* Nd₂Ta₂O₇Cl₂ [C2/m, monoclinic]: HSE06 (remark: 4f levels left out) theoretical band gap 4.7 eV
* SrPt₂SbAs [P4/nmm, tetragonal]: HSE06 theoretical band gap 0.0 eV
* NaGeVS₃ [P2₁/m, monoclinic]: HSE06 theoretical band gap 1.0 eV
* MoO₂IBr [Cc, monoclinic]: HSE06 theoretical band gap 0.9 eV
* Sr₄BiAsI₂ [P2/m, monoclinic]: HSE06 theoretical band gap 1.5 eV
* AlSnPo [R-3m, rhombohedral]: HSE06 theoretical band gap 0.0 eV
* Ag₂S₂O₇ [C2/m, monoclinic]: HSE06 theoretical band gap 4.1 eV
* CH₆N₂ [P2₁/c, monoclinic]: HSE06 theoretical band gap 5.4 eV
* K₂Ca₂AsP [P4mm, tetragonal]: r2SCAN+rVV10 theoretical band gap 2.1 eV
* K₂CeNpTe₄ [P2/m, monoclinic]: HSE06 theoretical band gap 1.9 eV
* NaAg2YF6 [C2/m]: r²SCAN theoretical band gap 2.9 eV
* KNaRu₂O₈ [C2/m, monoclinic]: r²SCAN theoretical band gap 0.0 eV
* Mg₃SeS₂ [Immm, orthorhombic]: HSE06 theoretical band gap 3.2 eV
* CsLiLa₂O₄ [Cmcm, orthorhombic]: HSE06 theoretical band gap 4.6 eV
* FeVO₄ [Cmcm, orthorhombic]: HSE06 theoretical band gap 3.4 eV; vs experimental value: FeVO4 (P-1): optical gap = 2.1 eV
* Ti₅InSb₂ [I4/mcm, tetragonal]: r²SCAN theoretical band gap 0.0 eV
* Cs₃OsCl₇ [P4/mbm, tetragonal]: r2SCAN+rVV10 theoretical band gap 0.5 eV
* Cr₅Ir [P4/mmm, tetragonal]: r²SCAN theoretical band gap 0.0 eV
* NaBaB₉O₁₅ [R3c, rhombohedral]: HSE06 theoretical band gap 7.3 eV
* CsMgAs [P4/nmm, tetragonal]: HSE06 theoretical band gap 1.8 eV
* alpha-C₂H₂O₄: HSE06 theoretical band gap 5.0 eV
* PdPtAuIn [Pmmm, orthorhombic]: r²SCAN theoretical band gap 0.0 eV
* YVRh₂Sb₂ [Pmn2₁, orthorhombic]: HSE06 theoretical band gap 1.0 eV
* BiZrIrO₆ [P-31c, trigonal]: HSE06 theoretical band gap 0.8 eV